Compound	Space group	System	Functional	Remark	Result
Zr3Sc3Rh4In6	Amm2	pressurized to 4 GPa	DFT-r2SCAN	-	maximum distance from Sc to its first-shell neighbors 3.280 Å; volume change -3.273 %
ScRuZn5	P4/mmm	+2.4% equibiaxial strain in (001), other strain components zero	DFT-r2SCAN	doubtful	maximum distance from Sc to its first-shell neighbors 3.142 Å
Sc4TeS2	Cmcm	-	DFT-r2SCAN	-	maximum distance from Sc to its first-shell neighbors 2.601 Å
Sc3S	Cmcm	-3% uniaxial strain along [010]	DFT-r2SCAN	-	maximum distance from Sc to its first-shell neighbors 2.810 Å; average strain perpendicular to the loading direction 0.673 %